First-principles data

ruthenium (Ru) (P6<sub>3</sub>/mmc), substrate-free layer, 1.07 nm thick, parallel to the (0001) plane, 5-atomic-layer slab, ordered H adsorption on the top side at a coverage of 7.9 × 10¹⁴ atoms/cm², conduction along [1-100] at 300 K by RPBE on rescaled r²SCAN geometries (remark: not checked against measurements) => ballistic conductance per width 22.1 G₀/nm, ballistic conductance per cross-sectional area 1.59 ×10¹⁵ S/m², ratio to the bulk's ballistic conductance per area 1.15, ratio to the bulk's conductivity (at the same constant relaxation time) 0.843, ratio to the clean film's ballistic conductance (along the same crystal direction) 0.927
gaseous AlHI2, name: hydridodiiodoaluminium by r²SCAN-D4//ωB97X-D3(BJ) => adiabatic ionization energy 9.22 eV
charge-compensated La/Ge co-doped polar orthorhombic Hf<sub>0.5</sub>Zr<sub>0.5</sub>O<sub>2</sub> (Pca2_1) with La on 12.5% and Ge on 6.25% of cation sites and vacancies on 3.12% of O sites, zero stress, one Hf<sub>13</sub>Zr<sub>13</sub>La<sub>4</sub>Ge<sub>2</sub>O<sub>62</sub> SQS supercell, best unconstrained minimum-energy path found for switching 32 f.u. by r²SCAN+rVV10 (remark: not checked against measurements) => switching barrier 93.8 meV per formula unit
hexagonal lanthana (P-3m1), V<sub>O</sub>, O site, CN = 4 (La), d<sub>avg</sub> = 2.39 Å, M = 1 μB (q = -1), 2 μB (q = -2), metastable at q = -1 by r2SCAN (remark: one charge is never the lowest (negative U); the spin is unsure; from an extrapolated curve; such values missed their lab check) => relaxation energy (charge -2, from the geometry of charge -1) 0.63 eV, Huang Rhys factor (charge -2, from the geometry of charge -1) 20
a-Al<sub>2</sub>O<sub>3</sub> functionalized with OH at 7.2 groups/nm², Br atom (bonded to Ti; one of 2 alike) of intact adsorbed TiBr4, adsorbed at a surface density of 0.90 × 10¹⁴ per cm² by r²SCAN on r²SCAN+rVV10 geometries (remark: one small patch, and a learned potential made the glass; the surface is metastable, as it has a lower form; partly dissociated, with a bond stretched by over 18%; a bond of the surface opens) => Bader charge of Br (ground state) -0.51 e, Bader charge of Br (with the core hole, counting its charge) 0.10 e, adsorbate's gain of Bader electrons with the core hole (which overstates the charge transfer) 0.22, range of the initial-state Br 3d5/2 shifts over the like atoms (highest less lowest) 0.07 eV
tungsten (W) (Im-3m), randomly distributed B interstitials, 12.0 defects per 100 lattice sites by r²SCAN on PBEsol geometries => rough share of the projected density of states at the Fermi level (on W) 98 %, rough share of the projected density of states at the Fermi level (on B) 2 %
underdense amorphous InGaZnO<sub>4</sub> of density 5.53 g/cm³, O atom (bonded to 1 In and 2 Ga; 2.57 Å from the defect) at an O vacancy holding one H (charge -1; as H on metal; the missing O was bonded to 1 In, 2 Ga and 1 Zn; nearest metals Ga at 1.8 Å, In at 2.5 Å, Ga at 2.5 Å, Zn at 2.7 Å and Zn at 2.9 Å) by HSE06 on r²SCAN geometries (remark: such values missed their lab check; a learned potential made the glass; it may ionize in a larger cell; metals trap two of the electrons, and in HSE06 such forms are almost never as stable as charge +1; includes a lasting rearrangement of the glass) => quadrupole coupling C_Q of ¹⁷O 6.09 MHz
hydrogenated amorphous silicon carbonitride (SiCN:H) with 39% H (modelled as Si36N22C28H54), reaction Si-N + CH3OH → Si-OCH3 + H-N of one molecule with one Si-N bond, at one 1.77 Å bond picked as typical, with the attacked Si bonded to 1 N and 3 C, and the leaving N to 3 Si at angles of 113° and 119° to the bond, at the transition state by r²SCAN+rVV10 (remark: the glass is a bond-switching model) => imaginary wavenumber with the rest of the glass held still 555 cm-1, distance from the attacked Si to the leaving N 2.14 Å, distance from the attacked Si to the molecule's O 2.02 Å, distance from the molecule's O to the transferred H 1.19 Å, distance from the leaving N to the transferred H 1.25 Å
tetragonal (P42/nmc) ZrO2 with Si on 3.12% of the cation sites and uncompensated vacancies on 1.56% of the O sites, stress-free, one quasi-random Zr31SiO63 cell by PBEsol (remark: not checked against measurements) => mean optical permittivity 5.77
amorphous Ta3N5, one H2O molecule, at one cell's lowest site, centred 2.33 Å from the nearest atom of the undisturbed glass, closest contact H to N 2.20 Å by r²SCAN on r²SCAN+rVV10 geometries (remark: not checked against measurements; a learned potential made the glass; for the intact gas, which may also react with the glass) => solution energy (from the free gas, negative if bound) -0.24 eV
O-covered Mo(110) (0.50 ML, threefold sites, 2×1), O atom (bonded to C, and to 2 Mo of the surface) of intact adsorbed butanal, adsorbed at a surface density of 0.89 × 10¹⁴ per cm² by r²SCAN+rVV10 => bond length O-C 1.40 Å, shortest bond length O-Mo (to the surface) 2.06 Å, longest bond length O-Mo (to the surface) 2.21 Å, height above the adsorbate-free surface's top heavy atom 0.6 Å
TiN(100) (clean surface), bis(ethylcyclopentadienyl)ruthenium adsorbed on a full inhibitor layer of thiophene (bound by thiophene → C4H3S* + ½ H2; 3.9 per nm²), less one molecule per cell,, 1.78 nm² of surface per supercell by optB88-vdW//r²SCAN+rVV10 (remark: not checked against measurements) => molecular adsorption energy (negative if bound) -1.34 eV
polar orthorhombic zirconium dioxide, As<sub>Zr</sub> by r²SCAN with HSE06 band edges (remark: this method missed its lab check on levels) => zero phonon line (hole capture at charge 0) 2.85 eV, relaxation energy (hole capture at charge 0) 1.69 eV, mean phonon energy (hole capture at charge 0) 42 meV, lower bound on the Huang Rhys factor (hole capture at charge 0) 40.0, classical barrier to nonradiative capture (hole capture at charge 0) 0.20 eV, emission width at 300 K (hole capture at charge 0) 0.77 eV
S(ads) on amorphous HfO<sub>2</sub>, OH coverage 6.7 groups/nm², adsorbate surface density 0.84 × 10¹⁸ m⁻² by r²SCAN+rVV10 (remark: not checked against measurements; one small patch, and a learned potential made the glass; a bond of the surface opens) => adsorption energy (negative if bound) -2.21 eV
rock-salt magnesium oxide, (V<sub>O</sub> + N<sub>O</sub>) complex, charge state -1 by r2SCAN (remark: such values missed their lab check) => initial-state O 1s binding-energy shift from the perfect crystal (mean over 2 atoms 2.6 Å from the defect's centre) -0.49 eV, initial-state O 1s binding-energy shift from the perfect crystal (mean over 2 atoms 3.3 Å from the defect's centre) -0.34 eV, initial-state O 1s binding-energy shift from the perfect crystal (mean over 2 atoms 3.9 Å from the defect's centre) -0.30 eV, initial-state O 1s binding-energy shift from the perfect crystal (one atom 4.5 Å from the defect's centre) -0.29 eV
gaseous SiCl(CH2)(CH3)2 by ωB97X-D3(BJ) => dipole moment 2.28 D
the gas-phase dissociative ionization e⁻ + CH3C≡CH → C2H + CH3⁺ + 2 e⁻, parent molecule: propyne by PBE0-D3(BJ)//ωB97X-D3(BJ) => thermochemical threshold energy at 0 K 15.47 eV
the gas-phase dissociative electron attachment e⁻ + IrO2Br2 → IrOBr2 + O⁻ by PBE0-D3(BJ)//ωB97X-D3(BJ) (remark: not checked against measurements) => thermochemical threshold energy at 0 K 1.83 eV
pseudomorphic Hf on W(100) by RPBE (remark: the same calculation in r2SCAN+rVV10 missed its lab check on wetting) => energy per atom to add monolayer 1 from the unstrained bulk metal (negative if it wets) -1.45 eV, energy per atom to add monolayer 2 from the unstrained bulk metal 0.16 eV, energy per atom to add monolayer 3 from the unstrained bulk metal 0.10 eV, change in surface energy from the first monolayer, against the bulk metal -2.28 J/m², binding energy per atom of the first monolayer against free atoms (positive if bound) 7.35 eV
amorphous indium gallium zinc oxide (In:Ga:Zn = 4:2:3 in atomic ratio) with interstitial oxygen, Fermi level at the CBM, chemical potential set by ½O<sub>2</sub>, site forming a peroxide-type O–O dimer in the 0 charge state, one atom with bond lengths of 1.91 Å to Zn and 2.18 Å to In, the other 2.22, 2.28 and 2.31 Å to In by HSE06 (relaxed in HSE06) (remark: a learned potential made the glass; not checked against measurements, and a related check on crystals missed; one site in one model) => formation energy (charge -2) -1.21 eV
gaseous LaCl3(OMe2), name: trichloro(dimethyl ether)lanthanum by ωB97M-V//ωB97X-D3(BJ) => La 5d share of the extra electron's orbital in the relaxed anion 45 %, La 6s share of the extra electron's orbital in the relaxed anion 35 %, share of the extra electron's orbital in the relaxed anion that lies outside the free atoms' occupied shells 16 %, root-mean-square radius of the extra electron's orbital in the relaxed anion 2.5 Å
interstitial H near the interfaces of the HfO<sub>2</sub>/SiO<sub>2</sub> stack on Si(110), 2.7 Å into the amorphous SiO2 from interface 3, the second interface of SiO2 with HfO2, bonded to 1 O at charge +1, bonded to 2 Hf at charge -1 by TASK (remark: one site in one model; one charge is only metastable; its depth differs with its charge; the same calculation in HSE06 missed its lab check) => transition level above valence band of Si (+1/0) 2.83 eV, transition level above valence band of Si (0/-1) -1.59 eV
single gas-phase pair of neutral Fe and Se atoms, lowest state identified, spin-unrestricted SCF by scalar-relativistic r²SCAN => expectation value of S² (1.2 Å apart) 6.01, expectation value of S² (1.3 Å apart) 6.01, expectation value of S² (1.4 Å apart) 6.01, expectation value of S² (1.5 Å apart) 6.02, expectation value of S² (1.6 Å apart) 6.03, expectation value of S² (1.8 Å apart) 6.04
Si<sub>0.5</sub>Ge<sub>0.5</sub>(100)-p(2×2) (bare surface, buckled dimers), SiHCl3 adsorbed, 1.22 nm² of surface per supercell by rev-vdW-DF2//r²SCAN+rVV10 (remark: not checked against measurements; one random arrangement of the alloy) => molecular adsorption energy (negative if bound) -0.40 eV
amorphous Ga-Zn oxide (Ga:Zn = 1:2), Zn atom (neighbours O at 2.01, 2.03 and 2.15 Å; nearest metal Zn at 2.90 Å; 1.8 Å from the defect) with the most spin in its sphere at an O vacancy (charge +1; the missing O was bonded to 4 Zn; nearest metals Zn at 1.8 Å, Zn at 2.4 Å, Zn at 2.5 Å, Zn at 2.5 Å and Ga at 3.2 Å) by HSE06 on r²SCAN geometries (remark: a learned potential made the glass; this form is never the stable one in HSE06) => net s spin on the atom (in its PAW sphere) 0.124 electrons, net p spin on the atom (in its PAW sphere) 0.050 electrons, net d spin on the atom (in its PAW sphere) 0.000 electrons
(CH<sub>3</sub>)<sub>2</sub>CHNHCH(CH<sub>2</sub>)CH<sub>3</sub> + H channel of gas-phase HNiPr<sub>2</sub> dissociation, parent molecule: diisopropylamine by r²SCAN-D4//ωB97X-D3(BJ) (remark: not checked against measurements) => bond dissociation energy at 0 K 4.08 eV
H_i in a-In-Zn-O (In:Zn = 1:1), 162-atom cell, configuration 7, Fermi energy at the conduction band edge, ½H<sub>2</sub> reference by HSE06 (remark: a learned potential made the glass; the activation energy is too high, to judge by measurements) => lowest formation energy plus long-range migration barrier (charge +1) -0.24 eV
amorphous phase of In-Ga-Zn-O with 3:1:1 cation stoichiometry, O atom (bonded to 3 In and 1 Zn; 3.74 Å from the defect) at interstitial H (charge +1; as a hydroxyl; nearest metals In at 2.5 Å, Zn at 2.6 Å, In at 2.8 Å, In at 2.8 Å and Zn at 2.8 Å) by r2SCAN (remark: such values missed their lab check; a learned potential made the glass; includes a lasting rearrangement of the glass) => quadrupole coupling C_Q of ¹⁷O -2.16 MHz, field-gradient asymmetry η 0.67
reaction Ir(acac)3* → Ir(CH3C(O)CC(CH3)O)(acac)2* + H* on Ir(111) precovered with 15.5 Si per nm², 1.61 nm² cell, acac: acetylacetonate by RPBE//rev-vdW-DF2 => energy of the transition state relative to the gas-phase reactant 2.97 eV
amorphous SiO<sub>2</sub> slab with 4.1 Si-bound CH<sub>3</sub> groups per nm² of surface, etch step (*O)2Si(CH3)2 + HF(g) → (*O)SiF(CH3)2 + *OH (HF breaking the Si-O back bond), cleavage of the 1.65 Å bond of the Si initially coordinated by O at 1.64 and 1.65 Å and C at 1.84 and 1.85 Å, cell area 1.45 nm² by rev-vdW-DF2//r²SCAN+rVV10 (remark: not checked against measurements; may include the release of crowding strain; one patch of a glass that a learned potential made; one site of one small amorphous model) => reaction energy (from the separated reactants to the product) -0.31 eV
a free-standing (110) film of 6 cation layers cut from tetragonal (P42/nmc) Hf0.5Zr0.5O2, indexed on a 3.6 × 3.6 × 5.2 Å cell, Hf and Zr in alternate planes, at +1.5% biaxial strain, bare, held to its symmetry by HSE06 on r²SCAN+rVV10 geometries (remark: not checked against measurements; keeps its phase only while its symmetry is held) => surface energy (mean of both faces, relative to the equally strained crystal) 1.91 J/m², energy relative to the bulk monoclinic (P21/c) phase without strain 682.2 meV per cation, magnitude of the difference between its faces' vacuum levels 0.00 eV
Cl⁻ + HfCl<sub>2</sub>(NC<sub>4</sub>H<sub>8</sub>)⁺ ion-pair channel of gas-phase HfCl<sub>3</sub>(NC<sub>4</sub>H<sub>8</sub>) under electron impact, ligand: pyrrolidino by B2GP-PLYP-D3(BJ)//ωB97X-D3(BJ) (remark: not checked against measurements) => thermochemical threshold energy at 0 K 8.48 eV